Within a learned potential, on slabs that it relaxed and DFT didn't, SrCuN (P4/mmm) is found to have an average surface energy of the equilibrium crystal shape from slabs relaxed with a machine-learned potential rather than DFT of 0.96 J/m², an area fraction of the dominant facet family in the Wulff shape (MLIP-relaxed slabs, no DFT relaxation) of 31 %, a Wulff shape flatness (MLIP-relaxed slabs, no DFT relaxation) of 1, an elongation of the Wulff polyhedron based on surface slabs relaxed by a machine-learned force field instead of DFT of 1.15 and a Wulff shape sphericity (MLIP-relaxed slabs, no DFT relaxation) of 0.95.
perovskite KZnF3 (Pm-3m) was studied in a learned potential, on slabs that it relaxed and DFT didn't, where its average surface energy of the equilibrium crystal shape from slabs relaxed with a machine-learned potential rather than DFT equals 0.63 J/m², its area fraction of the dominant facet family in the Wulff shape (MLIP-relaxed slabs, no DFT relaxation) equals 56 %, its Wulff shape flatness (MLIP-relaxed slabs, no DFT relaxation) equals 1, its elongation of the Wulff polyhedron based on surface slabs relaxed by a machine-learned force field instead of DFT equals 1 and its Wulff shape sphericity (MLIP-relaxed slabs, no DFT relaxation) equals 0.93.
ScTi3Sn7SbO16 (C2/m) was studied in a learned potential, on slabs that it relaxed and DFT didn't, where its average surface energy of the equilibrium crystal shape from slabs relaxed with a machine-learned potential rather than DFT equals 0.56 J/m², its area fraction of the dominant facet family in the Wulff shape (MLIP-relaxed slabs, no DFT relaxation) equals 27 %, its Wulff shape flatness (MLIP-relaxed slabs, no DFT relaxation) equals 1.18, its elongation of the Wulff polyhedron based on surface slabs relaxed by a machine-learned force field instead of DFT equals 1.89 and its Wulff shape sphericity (MLIP-relaxed slabs, no DFT relaxation) equals 0.87.
Be15Se17 (Cmm2) was studied in a learned potential, on slabs that it relaxed and DFT didn't, where its average surface energy of the equilibrium crystal shape from slabs relaxed with a machine-learned potential rather than DFT equals 0.33 J/m², its area fraction of the dominant facet family in the Wulff shape (MLIP-relaxed slabs, no DFT relaxation) equals 67 %, its Wulff shape flatness (MLIP-relaxed slabs, no DFT relaxation) equals 4.21, its elongation of the Wulff polyhedron based on surface slabs relaxed by a machine-learned force field instead of DFT equals 1.09 and its Wulff shape sphericity (MLIP-relaxed slabs, no DFT relaxation) equals 0.65.
Within a learned potential, on slabs that it relaxed and DFT didn't, SnO (P213) is found to have an average surface energy of the equilibrium crystal shape from slabs relaxed with a machine-learned potential rather than DFT of 0.58 J/m², an area fraction of the dominant facet family in the Wulff shape (MLIP-relaxed slabs, no DFT relaxation) of 36 %, a Wulff shape flatness (MLIP-relaxed slabs, no DFT relaxation) of 1, an elongation of the Wulff polyhedron based on surface slabs relaxed by a machine-learned force field instead of DFT of 1 and a Wulff shape sphericity (MLIP-relaxed slabs, no DFT relaxation) of 0.97.
Sr3SiO5 (I4/mcm) (face: (0 0 1)) was studied in a learned potential, on slabs that it relaxed and DFT didn't, where its average surface energy of the equilibrium crystal shape from slabs relaxed with a machine-learned potential rather than DFT equals 1.18 J/m², its area fraction of the dominant facet family in the Wulff shape (MLIP-relaxed slabs, no DFT relaxation) equals 47 %, its Wulff shape flatness (MLIP-relaxed slabs, no DFT relaxation) equals 1, its elongation of the Wulff polyhedron based on surface slabs relaxed by a machine-learned force field instead of DFT equals 1.04, its Wulff shape sphericity (MLIP-relaxed slabs, no DFT relaxation) equals 0.93 and its area fraction of {001} facets in the Wulff shape (MLIP-relaxed slabs, no DFT relaxation) equals 0.00 %.
Within a learned potential, on slabs that it relaxed and DFT didn't, CsMnSe2 (C2/c) is found to have an average surface energy of the equilibrium crystal shape from slabs relaxed with a machine-learned potential rather than DFT of 0.25 J/m², an area fraction of the dominant facet family in the Wulff shape (MLIP-relaxed slabs, no DFT relaxation) of 35 %, a Wulff shape flatness (MLIP-relaxed slabs, no DFT relaxation) of 1.16, an elongation of the Wulff polyhedron based on surface slabs relaxed by a machine-learned force field instead of DFT of 2.46 and a Wulff shape sphericity (MLIP-relaxed slabs, no DFT relaxation) of 0.83.
Ga4SbAs3 (P-43m) (face: (1 0 0)) was studied in a learned potential, on slabs that it relaxed and DFT didn't, where its average surface energy of the equilibrium crystal shape from slabs relaxed with a machine-learned potential rather than DFT equals 0.80 J/m², its area fraction of the dominant facet family in the Wulff shape (MLIP-relaxed slabs, no DFT relaxation) equals 97 %, its Wulff shape flatness (MLIP-relaxed slabs, no DFT relaxation) equals 1, its elongation of the Wulff polyhedron based on surface slabs relaxed by a machine-learned force field instead of DFT equals 1, its Wulff shape sphericity (MLIP-relaxed slabs, no DFT relaxation) equals 0.91 and its area fraction of {100} facets in the Wulff shape (MLIP-relaxed slabs, no DFT relaxation) equals 3 %.
Within a learned potential, on slabs that it relaxed and DFT didn't, Mn8Si3Sb3 (Fmm2) is found to have an average surface energy of the equilibrium crystal shape from slabs relaxed with a machine-learned potential rather than DFT of 1.20 J/m², an area fraction of the dominant facet family in the Wulff shape (MLIP-relaxed slabs, no DFT relaxation) of 18 %, a Wulff shape flatness (MLIP-relaxed slabs, no DFT relaxation) of 1.12, an elongation of the Wulff polyhedron based on surface slabs relaxed by a machine-learned force field instead of DFT of 1.01 and a Wulff shape sphericity (MLIP-relaxed slabs, no DFT relaxation) of 0.96.
Within a learned potential, on slabs that it relaxed and DFT didn't, NaSc6N2 (P-3m1) is found to have an average surface energy of the equilibrium crystal shape from slabs relaxed with a machine-learned potential rather than DFT of 0.95 J/m², an area fraction of the dominant facet family in the Wulff shape (MLIP-relaxed slabs, no DFT relaxation) of 49 %, a Wulff shape flatness (MLIP-relaxed slabs, no DFT relaxation) of 2.14, an elongation of the Wulff polyhedron based on surface slabs relaxed by a machine-learned force field instead of DFT of 1 and a Wulff shape sphericity (MLIP-relaxed slabs, no DFT relaxation) of 0.82.
Within a learned potential, on slabs that it relaxed and DFT didn't, pyrochlore Gd2Hf2O7 is found to have an average surface energy of the equilibrium crystal shape from slabs relaxed with a machine-learned potential rather than DFT of 1.50 J/m², an area fraction of the dominant facet family in the Wulff shape (MLIP-relaxed slabs, no DFT relaxation) of 99 %, a Wulff shape flatness (MLIP-relaxed slabs, no DFT relaxation) of 1, an elongation of the Wulff polyhedron based on surface slabs relaxed by a machine-learned force field instead of DFT of 1 and a Wulff shape sphericity (MLIP-relaxed slabs, no DFT relaxation) of 0.93.
Na2Ho3Ir4Sn4Si6 (P4/mbm) (face: (0 0 1)) was studied in a learned potential, on slabs that it relaxed and DFT didn't, where its average surface energy of the equilibrium crystal shape from slabs relaxed with a machine-learned potential rather than DFT equals 1.25 J/m², its area fraction of the dominant facet family in the Wulff shape (MLIP-relaxed slabs, no DFT relaxation) equals 29 %, its Wulff shape flatness (MLIP-relaxed slabs, no DFT relaxation) equals 1.02, its elongation of the Wulff polyhedron based on surface slabs relaxed by a machine-learned force field instead of DFT equals 1, its Wulff shape sphericity (MLIP-relaxed slabs, no DFT relaxation) equals 0.98 and its area fraction of {001} facets in the Wulff shape (MLIP-relaxed slabs, no DFT relaxation) equals 7 %.
CaScSb (P4/nmm) was studied in a learned potential, on slabs that it relaxed and DFT didn't, where its average surface energy of the equilibrium crystal shape from slabs relaxed with a machine-learned potential rather than DFT equals 0.80 J/m², its area fraction of the dominant facet family in the Wulff shape (MLIP-relaxed slabs, no DFT relaxation) equals 48 %, its Wulff shape flatness (MLIP-relaxed slabs, no DFT relaxation) equals 1.51, its elongation of the Wulff polyhedron based on surface slabs relaxed by a machine-learned force field instead of DFT equals 1 and its Wulff shape sphericity (MLIP-relaxed slabs, no DFT relaxation) equals 0.89.
Cs2Au3Sb3 (C2) was studied in a learned potential, on slabs that it relaxed and DFT didn't, where its average surface energy of the equilibrium crystal shape from slabs relaxed with a machine-learned potential rather than DFT equals 0.24 J/m², its area fraction of the dominant facet family in the Wulff shape (MLIP-relaxed slabs, no DFT relaxation) equals 43 %, its Wulff shape flatness (MLIP-relaxed slabs, no DFT relaxation) equals 1.45, its elongation of the Wulff polyhedron based on surface slabs relaxed by a machine-learned force field instead of DFT equals 1.63 and its Wulff shape sphericity (MLIP-relaxed slabs, no DFT relaxation) equals 0.82.
Within a learned potential, on slabs that it relaxed and DFT didn't, Pt4CdTlB2 (I-42m) (face: (0 0 1)) is found to have an average surface energy of the equilibrium crystal shape from slabs relaxed with a machine-learned potential rather than DFT of 1.18 J/m², an area fraction of the dominant facet family in the Wulff shape (MLIP-relaxed slabs, no DFT relaxation) of 66 %, a Wulff shape flatness (MLIP-relaxed slabs, no DFT relaxation) of 1.76, an elongation of the Wulff polyhedron based on surface slabs relaxed by a machine-learned force field instead of DFT of 1, a Wulff shape sphericity (MLIP-relaxed slabs, no DFT relaxation) of 0.87 and an area fraction of {001} facets in the Wulff shape (MLIP-relaxed slabs, no DFT relaxation) of 24 %.
Na2Ge3P3 (C2/m) was studied in a learned potential, on slabs that it relaxed and DFT didn't, where its average surface energy of the equilibrium crystal shape from slabs relaxed with a machine-learned potential rather than DFT equals 0.56 J/m², its area fraction of the dominant facet family in the Wulff shape (MLIP-relaxed slabs, no DFT relaxation) equals 32 %, its Wulff shape flatness (MLIP-relaxed slabs, no DFT relaxation) equals 1.58, its elongation of the Wulff polyhedron based on surface slabs relaxed by a machine-learned force field instead of DFT equals 1.31 and its Wulff shape sphericity (MLIP-relaxed slabs, no DFT relaxation) equals 0.85.
Within a learned potential, on slabs that it relaxed and DFT didn't, Ti2WRe (Fm-3m) (face: (1 0 0)) is found to have an average surface energy of the equilibrium crystal shape from slabs relaxed with a machine-learned potential rather than DFT of 2.94 J/m², an area fraction of the dominant facet family in the Wulff shape (MLIP-relaxed slabs, no DFT relaxation) of 62 %, a Wulff shape flatness (MLIP-relaxed slabs, no DFT relaxation) of 1, an elongation of the Wulff polyhedron based on surface slabs relaxed by a machine-learned force field instead of DFT of 1, a Wulff shape sphericity (MLIP-relaxed slabs, no DFT relaxation) of 0.98 and an area fraction of {100} facets in the Wulff shape (MLIP-relaxed slabs, no DFT relaxation) of 2 %.
ScMgHfGaB5 (P-3m1) was studied in a learned potential, on slabs that it relaxed and DFT didn't, where its average surface energy of the equilibrium crystal shape from slabs relaxed with a machine-learned potential rather than DFT equals 1.82 J/m², its area fraction of the dominant facet family in the Wulff shape (MLIP-relaxed slabs, no DFT relaxation) equals 54 %, its Wulff shape flatness (MLIP-relaxed slabs, no DFT relaxation) equals 2.41, its elongation of the Wulff polyhedron based on surface slabs relaxed by a machine-learned force field instead of DFT equals 1 and its Wulff shape sphericity (MLIP-relaxed slabs, no DFT relaxation) equals 0.81.
CoAuO2 (P63/mmc) (face: (0 0 1)) was studied in a learned potential, on slabs that it relaxed and DFT didn't, where its average surface energy of the equilibrium crystal shape from slabs relaxed with a machine-learned potential rather than DFT equals 1.64 J/m², its area fraction of the dominant facet family in the Wulff shape (MLIP-relaxed slabs, no DFT relaxation) equals 42 %, its Wulff shape flatness (MLIP-relaxed slabs, no DFT relaxation) equals 1, its elongation of the Wulff polyhedron based on surface slabs relaxed by a machine-learned force field instead of DFT equals 1.23, its Wulff shape sphericity (MLIP-relaxed slabs, no DFT relaxation) equals 0.91 and its area fraction of {001} facets in the Wulff shape (MLIP-relaxed slabs, no DFT relaxation) equals 19 %.
Within a learned potential, on slabs that it relaxed and DFT didn't, KB4P5 (P2221) is found to have an average surface energy of the equilibrium crystal shape from slabs relaxed with a machine-learned potential rather than DFT of 0.82 J/m², an area fraction of the dominant facet family in the Wulff shape (MLIP-relaxed slabs, no DFT relaxation) of 63 %, a Wulff shape flatness (MLIP-relaxed slabs, no DFT relaxation) of 2.96, an elongation of the Wulff polyhedron based on surface slabs relaxed by a machine-learned force field instead of DFT of 1.15 and a Wulff shape sphericity (MLIP-relaxed slabs, no DFT relaxation) of 0.71.
Within a learned potential, on slabs that it relaxed and DFT didn't, BaBiO3 (P-1) is found to have an average surface energy of the equilibrium crystal shape from slabs relaxed with a machine-learned potential rather than DFT of 0.73 J/m², an area fraction of the dominant facet family in the Wulff shape (MLIP-relaxed slabs, no DFT relaxation) of 28 %, a Wulff shape flatness (MLIP-relaxed slabs, no DFT relaxation) of 1.16, an elongation of the Wulff polyhedron based on surface slabs relaxed by a machine-learned force field instead of DFT of 1.11 and a Wulff shape sphericity (MLIP-relaxed slabs, no DFT relaxation) of 0.92.
Within a learned potential, on slabs that it relaxed and DFT didn't, SrYSb (P4/nmm) is found to have an average surface energy of the equilibrium crystal shape from slabs relaxed with a machine-learned potential rather than DFT of 0.68 J/m², an area fraction of the dominant facet family in the Wulff shape (MLIP-relaxed slabs, no DFT relaxation) of 40 %, a Wulff shape flatness (MLIP-relaxed slabs, no DFT relaxation) of 1.6, an elongation of the Wulff polyhedron based on surface slabs relaxed by a machine-learned force field instead of DFT of 1 and a Wulff shape sphericity (MLIP-relaxed slabs, no DFT relaxation) of 0.88.
Li2Zr4O3 (R-3m) was studied in a learned potential, on slabs that it relaxed and DFT didn't, where its average surface energy of the equilibrium crystal shape from slabs relaxed with a machine-learned potential rather than DFT equals 1.02 J/m², its area fraction of the dominant facet family in the Wulff shape (MLIP-relaxed slabs, no DFT relaxation) equals 58 %, its Wulff shape flatness (MLIP-relaxed slabs, no DFT relaxation) equals 2.86, its elongation of the Wulff polyhedron based on surface slabs relaxed by a machine-learned force field instead of DFT equals 1 and its Wulff shape sphericity (MLIP-relaxed slabs, no DFT relaxation) equals 0.76.
Within a learned potential, on slabs that it relaxed and DFT didn't, Mg4Te3Se (R32) is found to have an average surface energy of the equilibrium crystal shape from slabs relaxed with a machine-learned potential rather than DFT of 0.30 J/m², an area fraction of the dominant facet family in the Wulff shape (MLIP-relaxed slabs, no DFT relaxation) of 33 %, a Wulff shape flatness (MLIP-relaxed slabs, no DFT relaxation) of 1.06, an elongation of the Wulff polyhedron based on surface slabs relaxed by a machine-learned force field instead of DFT of 1 and a Wulff shape sphericity (MLIP-relaxed slabs, no DFT relaxation) of 0.93.
KPt2ZnGa2 (P4/nmm) was studied in a learned potential, on slabs that it relaxed and DFT didn't, where its average surface energy of the equilibrium crystal shape from slabs relaxed with a machine-learned potential rather than DFT equals 0.41 J/m², its area fraction of the dominant facet family in the Wulff shape (MLIP-relaxed slabs, no DFT relaxation) equals 70 %, its Wulff shape flatness (MLIP-relaxed slabs, no DFT relaxation) equals 4.37, its elongation of the Wulff polyhedron based on surface slabs relaxed by a machine-learned force field instead of DFT equals 1 and its Wulff shape sphericity (MLIP-relaxed slabs, no DFT relaxation) equals 0.65.
Within a learned potential, on slabs that it relaxed and DFT didn't, Gd3Al5O12 garnet is found to have an average surface energy of the equilibrium crystal shape from slabs relaxed with a machine-learned potential rather than DFT of 2.01 J/m², an area fraction of the dominant facet family in the Wulff shape (MLIP-relaxed slabs, no DFT relaxation) of 61 %, a Wulff shape flatness (MLIP-relaxed slabs, no DFT relaxation) of 1, an elongation of the Wulff polyhedron based on surface slabs relaxed by a machine-learned force field instead of DFT of 1 and a Wulff shape sphericity (MLIP-relaxed slabs, no DFT relaxation) of 0.96.
Within a learned potential, on slabs that it relaxed and DFT didn't, WC-type MoN (P-6m2) (face: (0 0 1)) is found to have an average surface energy of the equilibrium crystal shape from slabs relaxed with a machine-learned potential rather than DFT of 2.42 J/m², an area fraction of the dominant facet family in the Wulff shape (MLIP-relaxed slabs, no DFT relaxation) of 32 %, a Wulff shape flatness (MLIP-relaxed slabs, no DFT relaxation) of 1.02, an elongation of the Wulff polyhedron based on surface slabs relaxed by a machine-learned force field instead of DFT of 1, a Wulff shape sphericity (MLIP-relaxed slabs, no DFT relaxation) of 0.97 and an area fraction of {001} facets in the Wulff shape (MLIP-relaxed slabs, no DFT relaxation) of 6 %.
Within a learned potential, on slabs that it relaxed and DFT didn't, K2NaNbF6 (I4/m) is found to have an average surface energy of the equilibrium crystal shape from slabs relaxed with a machine-learned potential rather than DFT of 0.48 J/m², an area fraction of the dominant facet family in the Wulff shape (MLIP-relaxed slabs, no DFT relaxation) of 30 %, a Wulff shape flatness (MLIP-relaxed slabs, no DFT relaxation) of 1, an elongation of the Wulff polyhedron based on surface slabs relaxed by a machine-learned force field instead of DFT of 1.12 and a Wulff shape sphericity (MLIP-relaxed slabs, no DFT relaxation) of 0.96.
Mo5O12 (Ia-3d) was studied in a learned potential, on slabs that it relaxed and DFT didn't, where its average surface energy of the equilibrium crystal shape from slabs relaxed with a machine-learned potential rather than DFT equals 0.82 J/m², its area fraction of the dominant facet family in the Wulff shape (MLIP-relaxed slabs, no DFT relaxation) equals 65 %, its Wulff shape flatness (MLIP-relaxed slabs, no DFT relaxation) equals 1, its elongation of the Wulff polyhedron based on surface slabs relaxed by a machine-learned force field instead of DFT equals 1 and its Wulff shape sphericity (MLIP-relaxed slabs, no DFT relaxation) equals 0.98.
Sr5Pt2Ag2Sb4Cl2 (R-3m) was studied in a learned potential, on slabs that it relaxed and DFT didn't, where its average surface energy of the equilibrium crystal shape from slabs relaxed with a machine-learned potential rather than DFT equals 0.39 J/m², its area fraction of the dominant facet family in the Wulff shape (MLIP-relaxed slabs, no DFT relaxation) equals 68 %, its Wulff shape flatness (MLIP-relaxed slabs, no DFT relaxation) equals 3.95, its elongation of the Wulff polyhedron based on surface slabs relaxed by a machine-learned force field instead of DFT equals 1 and its Wulff shape sphericity (MLIP-relaxed slabs, no DFT relaxation) equals 0.67.
BaRu2O6 (P-31m) was studied in a learned potential, on slabs that it relaxed and DFT didn't, where its average surface energy of the equilibrium crystal shape from slabs relaxed with a machine-learned potential rather than DFT equals 0.72 J/m², its area fraction of the dominant facet family in the Wulff shape (MLIP-relaxed slabs, no DFT relaxation) equals 44 %, its Wulff shape flatness (MLIP-relaxed slabs, no DFT relaxation) equals 1.05, its elongation of the Wulff polyhedron based on surface slabs relaxed by a machine-learned force field instead of DFT equals 1 and its Wulff shape sphericity (MLIP-relaxed slabs, no DFT relaxation) equals 0.96.
Within a learned potential, on slabs that it relaxed and DFT didn't, Ca3Al2F12 (Ia-3d) is found to have an average surface energy of the equilibrium crystal shape from slabs relaxed with a machine-learned potential rather than DFT of 0.62 J/m², an area fraction of the dominant facet family in the Wulff shape (MLIP-relaxed slabs, no DFT relaxation) of 63 %, a Wulff shape flatness (MLIP-relaxed slabs, no DFT relaxation) of 1, an elongation of the Wulff polyhedron based on surface slabs relaxed by a machine-learned force field instead of DFT of 1 and a Wulff shape sphericity (MLIP-relaxed slabs, no DFT relaxation) of 0.93.